bismuth antimonate (space group Cmmm); r2SCAN; ΔH$_f$ -1.41 eV/atom
AgSc$_3$As$_2$Te$_2$ (space group P-4m2); LDA (remark: doubtful: it includes the strain energy of another functional's geometry); ΔH$_f$ -0.72 eV/atom
Na$_2$InScSe$_4$ (space group I-4); r2SCAN; ΔH$_f$ -1.31 eV/atom
SrLi$_2$SiTe$_4$ (space group I222); r2SCAN; ΔH$_f$ -1.01 eV/atom
cubic perovskite lead metastannate (space group Pm-3m); MACE-MPA-0 (machine-learned potential); ΔH$_f$ -1.50 eV/atom
TlAuSe (space group P4/nmm); BEEF-vdW (remark: doubtful: it relaxed to a cell whose proportions differ from the given one's by over 8%); ΔH$_f$ -0.11 eV/atom
Ti$_4$AlCN$_2$ (space group P-6m2); r2SCAN; ΔH$_f$ -1.35 eV/atom
URhGa5 (space group P4/mmm); HSE06; ΔH$_f$ -0.54 eV/atom
Tl$_2$PdHg$_2$Cl$_8$ (space group C2/m); PET-OMat-S (machine-learned potential) (remark: doubtful: it includes the strain energy of another functional's geometry); ΔH$_f$ -0.88 eV/atom
MgLi$_2$SiS$_2$Se$_2$ (space group Pm), ordered, space group Pm, 58% unlike pairs; PBEsol; ΔH$_f$ -1.05 eV/atom
Ni$_2$AgIn$_4$ (space group R-3m); AM05; ΔH$_f$ -0.05 eV/atom
Mg2Ge2BiSb3 (space group C2); PBEsol; ΔH$_f$ 0.00 eV/atom
AgAuTl$_2$Te$_8$ (space group P-1); PET-MAD-S 1.6 (machine-learned potential); ΔH$_f$ -0.05 eV/atom
ordered Ba$_{0.25}$Ca$_{0.75}$O (space group Cmmm); LDA (remark: doubtful: it includes the strain energy of another functional's geometry); ΔH$_f$ -3.06 eV/atom
Ta3Ru3Cu4 (space group P3m1); r2SCAN-L (remark: doubtful: it includes the strain energy of another functional's geometry); ΔH$_f$ 0.26 eV/atom
Mo2PtSe6 (space group C2/m); r2SCAN+rVV10; ΔH$_f$ -0.54 eV/atom